DFT results

compound, system, functional, remark, electric quadrupole coupling constant C_Q of the O-17 nucleus [MHz], EFG asymmetry parameter η
amorphous InGaZnO4 of low density (5.24 g/cm³), "O atom (bonded to 3 In and 1 Ga at 1.89 to 2.26 Å), defect-free, quenched sample 6", DFT (r2SCAN), such values missed their lab check; a learned potential made the glass, -2.41, 0.77